Simulation summary

| Compound | Symmetry | Case | Functional | Remark | Surface energy [J/m2] |
|---|---|---|---|---|---|
| Pb4TiO6(0 1 0) surface | Cc | - | r2SCAN meta-GGA | - | 0.4 |
| Ti3Os5Ge2(10-14) surface | R-3m | - | r2SCAN meta-GGA | may be polar | 3.0 |
| Ti6N7(02-21) surface | R-3 | - | r2SCAN meta-GGA | - | 1.5 |
| LiCd12Zn3HTe15(11-20) surface | R3m | - | r2SCAN meta-GGA | - | 0.2 |
| ScMo2As2S2(0001) surface | P6_3/mmc | - | r2SCAN meta-GGA | - | 0.0 |
| Au4Hf3O8(10-17) surface | R-3m | - | r2SCAN meta-GGA | may be polar | 1.1 |
| LiTlBaMg(PO4)2(SO4) | P-3 | (0001) surface | r2SCAN+rVV10 | - | 0.1 |
| Cd4S3Br2(0 0 1) surface | I-4m2 | - | r2SCAN+rVV10 | - | 0.1 |
| Ba12Zn11PdZr2S28(1 0 -2) surface | P1 | - | r2SCAN meta-GGA | perhaps lowered by a distortion | 0.6 |
| Mo3GaSi5(2 0 -1) surface | C2 | - | r2SCAN meta-GGA | - | 2.0 |
| Sr2CuVO6(2 1 0) surface | Fm-3m | - | r2SCAN meta-GGA | may be polar | 1.1 |
| Li3Sr8Cu2Si4I2Cl3(0001) surface | R-3m | - | r2SCAN+rVV10 | may be polar | 0.5 |
| PrWN3 | Pnma | (001) surface | r2SCAN meta-GGA | - | 1.3 |
| Sr2CaMoO6 | P21/c | (11-2) surface | r2SCAN+rVV10 | - | 1.2 |
| BePtBr6(1 1 0) surface | C222_1 | - | r2SCAN meta-GGA | perhaps lowered by a distortion | 0.0 |
| TaNiP | Pnma | (112) surface, no spin | r2SCAN meta-GGA | - | 1.7 |